Within r2SCAN on r2SCAN+rVV10 geometries, the adsorbed product of the step O-H* + O-SiH2Me* → (O)2SiHMe* + H2 (earlier: SiH3Me binds at O-H and loses H as H2) on amorphous SiO2 with 4.1 OH per nm² (coverage 0.69 per nm²) (remark: one small patch, and a learned potential made the glass; the surface is metastable, as it has a lower form; the product may have lower forms) is found to have an adsorbate-induced vacuum level shift relative to the adsorbate-free surface of -0.19 eV.
Within r2SCAN-D4//ωB97X-D3(BJ), the gas-phase ion-pair formation e⁻ + TaCl4(NMe2) → TaCl4⁻ + NMe2⁺ (rearranged) + e⁻ (remark: not checked against measurements; a ground state's spin is unsure) is found to have a reaction threshold energy from thermochemistry at 0 K of 7.43 eV.
A surface Ge atom (bonded to 3 Ge, and to Cl of the adsorbate; 1.7 Å below the adsorbate-free surface's top heavy atom) beside reacted Cl2 (split into Cl (on Ge) and Cl (with no bond to the surface)) on Ge(100)-(2×1), with one OH and one H on each dimer, and every OH on the same side of the row (coverage 0.78 per nm²) was studied in HSE06 ΔSCF on r2SCAN+rVV10 geometries (remark: a 3p hole stands in for the 3d one; other products may be lower), where its Ge 3d5/2 BE (vs. E_vac of the adsorbate-free surface, one-point calibration to experiment) equals 34.49 eV and its ΔBE(Ge 3d5/2) vs. the substrate peak equals 0.54 eV.
A pair made of a Cu substitutional on Zn and a Na substitutional on Zn in wurtzite zinc oxide (charge -1, spin 1/2, about Cs symmetry, nucleus: Cu with 4 O at 1.86 to 2.00 Å, part of the defect and with the most spin) was studied in HSE06, where its integrated spin magnetization in the atom's Voronoi volume equals 0.782 electrons, its l = 0 projected spin population in the atom's PAW sphere equals 0.008 electrons, its p contribution to the site's PAW-sphere spin magnetisation equals 0.008 electrons and its d-orbital spin population in the atom's PAW sphere equals 0.754 electrons.
An O atom (bonded to 1 In and 2 Ga at 1.83 to 2.11 Å) in amorphous indium gallium oxide with an atomic In:Ga ratio of 1:1 (sample 6, generated by quenching, no defect introduced) was studied in r²SCAN (remark: such values missed their lab check; a learned potential made the glass), where its NQCC C_Q for ¹⁷O equals 5.38 MHz and its asymmetry parameter of the nuclear quadrupole interaction equals 0.11.
Within r²SCAN, an O atom (neighbours Ga at 1.85 Å (which has 4 O), Ga at 1.87 Å (4 O), Zn at 2.07 Å (5 O); 2.59 Å from the defect) at interstitial H (charge -1; as H on metal; nearest metals Zn at 1.7 Å, Zn at 1.7 Å, Ga at 2.6 Å, Ga at 3.0 Å and Zn at 3.4 Å) in amorphous Ga-Zn oxide (Ga:Zn = 1:1) (remark: such values missed their lab check; a learned potential made the glass; the structure isn't a minimum in HSE06; usually not the lowest form at this charge) is found to have a NQCC C_Q for ¹⁷O of 5.60 MHz and an asymmetry parameter of the nuclear quadrupole interaction of 0.04.
A Rh interstitial defect in β-silicon nitride (P6₃/m) (charge 0, spin 1/2, about C1 symmetry, nucleus: N with 3 Si at 1.75 to 1.76 Å and 1 Rh at 2.41 Å, 2.41 Å from the atom with the most spin) was studied in PBEsol on HSE06 geometries, where its isotropic ¹⁴N hfcc equals 17.9 MHz, its dipolar hyperfine coupling T of ¹⁴N (A∥ = A_iso + 2T) equals 4.00 MHz, its quadrupolar coupling constant C_Q for nitrogen-14 equals -1.28 MHz and its integrated spin magnetization in the atom's Voronoi volume equals 0.077 electrons.
A Ga atom (bonded to 4 O; 3.07 Å from the defect) at interstitial H (charge -1; as H on metal; nearest metals Zn at 1.7 Å, Zn at 1.8 Å, Zn at 2.9 Å, Zn at 3.0 Å and Ga at 3.1 Å) in amorphous gallium zinc oxide with an atomic Ga:Zn ratio of 1:5 was studied in r²SCAN (remark: such values missed their lab check; a learned potential made the glass; usually not the lowest form at this charge), where its ⁷¹Ga QCC (C_Q) equals -12.5 MHz and its asymmetry parameter of the nuclear quadrupole interaction equals 0.43.
A pair made of a N substitutional on O and a W substitutional on Hf in ordered Hf₀.₅Zr₀.₅O₂ (Pc) (orthorhombic (polar), (001) planes occupied alternately by Hf and Zr, defect charge 0, O site with CN = 3, C1 local symmetry) was studied in r²SCAN, where its N-W bond distance at the defect site equals 1.779 angstrom and its total magnetic moment (spin contribution) equals 1 μB.
Within RPBE//rev-vdW-DF2, the reaction MoI4* + Zn* → MoI3* + ZnI* on Mo(110) precovered with 14.3 Zn per nm² (1.12 nm² cell) (remark: the path's real top is probably higher; only an estimate, as no saddle converged; the top lies below the separated reactants or products) is found to have an activation energy E_a (reference: reactants adsorbed separately) of -0.04 eV.
the sublimation 1/2 In2(C2H6NO)2(Et)4(s) → InC6H16NO(g) (C2H6NO has SMILES NCC[O-]) (hypothetical molecular crystal isostructural with its aluminum counterpart, space group P21/c, 2 formula units per primitive cell) was studied in PBE0-D4//rev-vdW-DF2 (remark: the same calculation in rev-vdW-DF2 missed its lab check on differences between like compounds), where its static-lattice sublimation energy equals 133.0 kJ mol⁻¹ and its molar enthalpy of sublimation at T = 298 K equals 128.9 kJ mol⁻¹.
Within vdW-DF2, TaCl₅ adsorbed on the clean Cu(100) surface (associative (non-dissociative) adsorption at 0.99 nm⁻²) is found to have a length of the shortest adsorbate-to-surface Cl-Cu bond of 2.63 angstrom.
A Ga atom (bonded to 5 O; to 4 O without the defect; 2.40 Å from the defect) at interstitial H (charge +1; as a hydroxyl; nearest metals Ga at 2.3 Å, Ga at 2.4 Å, Ga at 2.6 Å, Ga at 3.3 Å and Ga at 3.3 Å) in amorphous Ga-Zn oxide (Ga:Zn = 2:1) was studied in r²SCAN (remark: such values missed their lab check; a learned potential made the glass), where its ⁷¹Ga QCC (C_Q) equals -10.8 MHz and its asymmetry parameter of the nuclear quadrupole interaction equals 0.55.
Within LAK on r2SCAN geometries, an O atom (bonded to 3 In and 1 Zn; 3.62 Å from the defect) at an O vacancy (charge 0; the missing O was bonded to 1 In and 3 Zn; nearest metals In at 1.9 Å, Zn at 2.0 Å, Zn at 2.3 Å, Zn at 2.4 Å and In at 2.9 Å) in amorphous indium zinc oxide with an atomic In:Zn ratio of 1:1 (remark: such values missed their lab check; a learned potential made the glass; it may ionize in a larger cell) is found to have a NQCC C_Q for ¹⁷O of 2.46 MHz.
A Fe substitutional on Si in 3C-silicon carbide (F-43m) (3C polytype, charge +1, spin 1/2, about D2d symmetry, nucleus: C with 4 Si at 1.88 to 1.89 Å, 3.62 Å from the atom with the most spin, mean of 4 alike) was studied in DD-PBE0 on HSE06 geometries (remark: the ground state is unsure; may be spin-contaminated), where its ¹³C isotropic hyperfine parameter a_iso equals 1.66 MHz, its anisotropic ¹³C HFC A_aniso (A∥ = A_iso + 2A_aniso) equals 0.77 MHz and its integrated spin magnetization in the atom's Voronoi volume equals 0.002 electrons.
adsorbed cyclo[CCCHCHCH] on η2-phase CuAl(001) with Al/Cu termination (lattice axes ordered b < c < a) was studied in RPBE//rev-vdW-DF2 (remark: the same calculation in rev-vdW-DF2 missed its lab check), where its formation energy relative to CH₄(g) and H₂(g) equals 7.06 eV.
Within PBE0-D3(BJ)/SMD//B3LYP-D4 with no outer waters, the aqueous conversion of [Ce(C4H5NO4)(H2O)6]⁺ (tricapped trigonal prismatic, doublet, ligand bound by 1 amine N and 2 carboxyl O) to [Ce(C4H6NO4)(OH)(H2O)6]⁺ (square antiprismatic, doublet, ligand bound by 1 carboxyl O, protonated at amine N) (balanced by liquid water; ligand, in any protonation state: L-aspartate) (remark: not checked against measurements) is found to have a standard free energy change ΔG° at 25 °C of 22.4 kJ mol⁻¹.
Within HSE06, N on O's site next to Sn on In's site in bixbyite In2O3 (Ia-3) (in its lowest form at each charge) (remark: the supercell may bias an open shell's anisotropy; not checked against measurements) is found to have a change in charged-state formation energy at E_F = VBM, q = +1, hydrostatic ΔV/V = -1.5% of 5 meV, a change in charged-state formation energy at E_F = VBM, q = +1, hydrostatic ΔV/V = +1.5% of -5 meV, a change in defect formation energy at -2% biaxial strain in the (001) plane, most favorable orientation, charge state +1, Fermi level at the VBM of -32 meV, a change in defect formation energy at +2% biaxial strain in the (001) plane, most favorable orientation, charge state +1, Fermi level at the VBM of -15 meV, a ΔE_form (-1% strain, uniaxial stress ∥ [110], q = +1, E_F at VBM, most stable orientation) of -14 meV and a ΔE_form (+1% strain, uniaxial stress ∥ [110], q = +1, E_F at VBM, most stable orientation) of -10 meV.
A pair made of a F substitutional on N and a Mn substitutional on Ga in wurtzite gallium nitride (P6₃mc) (charge +2, spin 2, about Cs symmetry, nucleus: Ga with 4 N at 1.94 to 1.98 Å, 3.14 Å from the atom with the most spin, mean of 2 alike) was studied in r2SCAN on HSE06 geometries, where its e²qQ/h for ⁶⁹Ga equals 9.91 MHz and its integrated spin magnetization in the atom's Voronoi volume equals 0.011 electrons.
An Au substitutional on Nb in hexagonal NbN (niobium nitride) (P-6m2) was studied in PBEsol on r2SCAN geometries (remark: not checked against measurements), where its dissolution energy of Au with elemental bulk Au and Nb as reference states equals 5.38 eV.
Y-substituted polar orthorhombic HfO₂ with Y on 12.5% of cation sites and 3.12% of the O sites vacant to compensate it ((001) thin film, in-plane biaxial strain 0%, one Hf₂₈Y₄O₆₂ quasirandom supercell, homogeneous ferroelectric switching along the polar/spacer layer-exchange path) was studied in LDA (remark: the same calculation in r2SCAN+rVV10 missed its lab check; real films switch at far lower fields), where its theoretical intrinsic coercivity from the steepest slope of the polarization-reversal path, forward equals 8.4 MV/cm and its intrinsic E_c from the steepest slope of the path (backward) equals 1.7 MV/cm.
Within RPBE on rescaled r2SCAN geometries, interstitial P in AuAl2 (Fm-3m) (P takes a site of Au and pushes that atom out, under 1 bar each of PH3 and H2, if no compound forms) (remark: not checked against measurements; the lowest interstitial has a host atom off its site, which may take a high barrier to reach; in the undisturbed crystal it would dissolve less, bind to vacancies more strongly and perhaps move faster) is found to have a common logarithm of the equilibrium P-to-host atom ratio in solid solution at 100 °C of -24.3, a common logarithm of the equilibrium P-to-host atom ratio in solid solution at 400 °C of -12.7 and a common logarithm of the equilibrium P-to-host atom ratio in solid solution at 800 °C of -7.2.
Within rev-vdW-DF2//r2SCAN+rVV10, a neutral N atom on Si's site in H-covered Si(111) (1.15 nm² cell) (remark: r2SCAN+rVV10 missed its lab check) is found to have an E_seg(8→1) with the site's H desorbed as ½ H₂ (negative = favourable) of -1.09 eV.
a shorted capacitor of polar (Pca21) Hf0.5Zr0.5O2 (001) on Ti-ended TiN(111) and under Ta(110) (8 cation planes thick, ordered alloy, rock-salt TiN and bcc Ta strained to fit the film, abrupt single-domain model, polarization counted from cubic fluorite, polarized toward the top interface) was studied in spin-polarized r2SCAN+rVV10 on geometries relaxed without spin (remark: the same calculation in HSE06 missed its lab check), where its electron Schottky barrier height with polarization pointing away from the interface equals 0.98 eV, its electron barrier Φ_e at the interface with positive bound polarization charge equals 1.71 eV, its hole Schottky barrier height with polarization pointing away from the interface equals 3.65 eV and its p-type SBH (polarization into the interface) equals 2.92 eV.
The reaction InCH3(g) → InCH3* (adsorption of a growth species) on clean InAs(001)-β2(2×4) (2.96 nm² cell) was studied in rev-vdW-DF2//r2SCAN+rVV10 (remark: not checked against measurements), where its E_ads (negative for exothermic adsorption) equals -1.51 eV.
Within r2SCAN+rVV10, the ligand transfer F* + SiCl4 → Cl* + SiFCl3, which hands Cl to a top Zr atom (originally bonded to 5 F and 3 O; already with 1 Cl in place of as many F) on surface-fluorinated monoclinic ZrO₂(-111) (F coverage: 18.0 atoms/nm²) (1.33 nm² slab cell) (remark: this method missed its lab check on barriers; a higher saddle may lie on the way; the product has a lower form; the starting surface has a lower form; the surface is metastable, as it has a lower form) is found to have a maximum energy climb along the path through desorption, from any state to a later one of 1.62 eV.
Within ωB97M-V/SMD//B3LYP-D4, the aqueous cleavage of the Al-N bond of Al(OH)2(H2O)-NHAl(OH)2(H2O) (a cluster model of AlN) by HCl (3 further explicit waters, etchant at 1 mol/L, its parts already together, direct path with no adduct) (remark: this method missed its lab check; includes the metal's uptake of water; the metal may hold too few waters; forms with a further bridge, which can be much lower, were left out) is found to have a ΔG_RC relative to isolated reactants (T = 25 °C) of -48.6 kJ mol⁻¹, a Gibbs energy at 25 °C of the activated complex (forming Al···Cl, breaking Al···N) minus that of the isolated reactants of 13.2 kJ mol⁻¹ and a relative free energy of the product complex (PC) at 25 °C, with the sum of the isolated reactants set to zero of -79.9 kJ mol⁻¹.
Within rev-vdW-DF2, AlH(CH₃)₂ on Al-terminated Al₃Ti(110) with 3.6 preadsorbed N(CH₃)₂ per nm² (slab cell with a surface area of 1.4 nm²) (remark: the layer rearranges into a higher form than its reference, and a lower one may exist; an adsorbed state may be short-lived; it may split as it lands) is found to have a q_Bader(ads) of -0.13 e, an adsorption-induced work function shift Δφ of 0.38 eV and an ω_max of the adsorbate (harmonic) of 2996 cm⁻¹.
Within DD-PBE0 on HSE06 geometries, a pair made of a Ga substitutional on Al and a vacant Al site in w-aluminum nitride (charge state -2, total spin 1/2, point group approx. Cs) is found to have a total spin population on the Al atoms of 0.00 electrons, a total spin population on the Ga atoms of 0.00 electrons and a total spin population on the N atoms of 1.00 electrons.
Within PBEsol ΔSCF on r2SCAN+rVV10 geometries, a Cl atom (in Cl2Hf; bonded to Hf; one of 2 alike) of the adsorbed product of the step O-H* + O-HfCl3* → (O)2HfCl2* + HCl (earlier: HfCl4 binds at O-H and loses Cl as HCl) on hydroxyl-terminated α-Al₂O₃(0001) at a bridging OH coverage of 15.3 nm⁻² (coverage 0.73 × 10¹⁴ cm⁻²) (remark: not checked against measurements; the product may have lower forms) is found to have a Cl 2p3/2 binding energy minus that of Cl bonded to Hf in gaseous HfCl₄ of -3.44 eV.
C on O's site next to Sr on Hf's site in monoclinic HfO2 (P21/c) (in its lowest form at each charge) was studied in r²SCAN (remark: the pair may not be bound; the supercell may bias an open shell's anisotropy; not checked against measurements), where its dE_f/dε_∥ ((001) biaxial strain, tension positive, charge state -3, E_F = E_VBM) equals -455 meV/% and its rate of change of formation energy with axial tensile strain, stress applied along [100] only, charge -3, electron chemical potential at the valence band maximum equals -231 meV/%.
Within r2SCAN+rVV10 + harmonic transition-state theory on rescaled r2SCAN geometries and vibrations, Sᵢ migration in hexagonal TaSi₂ (tantalum disilicide) (P6₂22) (in its stable configuration S displaces Si and occupies its site, along [001], where diffusion is fastest, H₂S and H₂ partial pressures of 1 bar each, dilute limit assumed, compound formation neglected) (remark: not checked against measurements; one saddle of the network is mostly a move of host atoms, with an assumed prefactor; reaching this path from the most stable site may cost more) is found to have a base-10 logarithm of the permeability in atoms per meter per second at 100 °C of -61.5, a base-10 logarithm of the permeability in atoms per meter per second at 400 °C of -25.5 and a base-10 logarithm of the permeability in atoms per meter per second at 800 °C of -8.7.